barium trimolybdate (P21/c), native Mo interstitial; DD-RSH-CAM; transition level ε(6+/5+) measured from the VBM 1.76 eV; transition level ε(6+/5+) measured down from the CBM 3.19 eV
Bi2AsS2 (C2/m), F on S's site, site 4i at 0.33 0 0.42; r²SCAN+rVV10 with HSE06 band edges (remark: further charges may be stable); transition level ε(+/-) measured from the VBM 0.62 eV; transition level ε(+/-) measured down from the CBM 0.05 eV
MgO, Cd migration by the vacancy mechanism, rock-salt, on Mg's site, paired with a vacancy of Mg, charge -2; RPA+ on r²SCAN's orbitals (remark: this method missed its lab check); migration energy E_m for 3D transport 2.07 eV
rock salt aluminum nitride, N antisite on the Al site; DFT-HSE06; transition level ε(2+/+) measured from the VBM 0.56 eV; transition level ε(2+/+) measured down from the CBM 5.49 eV; transition level ε(+/0) measured from the VBM 1.30 eV; transition level ε(+/0) measured down from the CBM 4.76 eV; transition level ε(0/2-) measured from the VBM 1.73 eV; transition level ε(0/2-) measured down from the CBM 4.33 eV
wurtzite GaN (P63mc), Mn on Ga's site next to O on N's site; DFT-HSE06; transition level ε(2+/+) measured from the VBM 0.27 eV; transition level ε(2+/+) measured down from the CBM 2.93 eV; transition level ε(+/0) measured from the VBM 1.06 eV; transition level ε(+/0) measured down from the CBM 2.14 eV
ScFe4Si2(010) (Pnnm), terminated by a half-occupied layer of Sc, with Fe beneath; DFT-r2SCAN; surface formation energy 2.18 J m-2
RbFeS2(001) (Immm), Rb-terminated, with S beneath; r²SCAN+rVV10; surface formation energy 0.29 J m-2
EuCdPb (P63mc), dilute Cu solute; DFT-r2SCAN (remark: it replaces Cd; with a chemical potential of -0.29 eV for the replaced atom); impurity solution energy relative to its pure element 0.20 eV
BeZnSi2P4 (I-4), vacancy on the Zn sublattice; r²SCAN with HSE06 band edges (remark: further charges may be stable); number of unpaired electrons in the +2 charge state 0.00; number of unpaired electrons in the -1 charge state 1; number of unpaired electrons in the -2 charge state 0.00
SrSnSi3O9 (P-6c2), vacancy on the Si sublattice; DFT-HSE06; transition level ε(2+/+) measured from the VBM 1.27 eV; transition level ε(2+/+) measured down from the CBM 4.45 eV; transition level ε(+/0) measured from the VBM 1.72 eV; transition level ε(+/0) measured down from the CBM 4.00 eV; transition level ε(0/-) measured from the VBM 2.77 eV; transition level ε(0/-) measured down from the CBM 2.96 eV
FeMoTe2 (P3m1); r²SCAN+rVV10; monolayer thickness excluding van der Waals radii 3.68 Å; bulk layer spacing d 6.93 Å; shortest interatomic distance between layers 3.93 Å
Ca4AsPO (I4mm), S on the P site, growth conditions most conducive to defect formation; r²SCAN with HSE06 band edges; defect formation energy at the valence band maximum (q = +1) -1.06 eV; defect formation energy at the valence band maximum (q = 0) 0.96 eV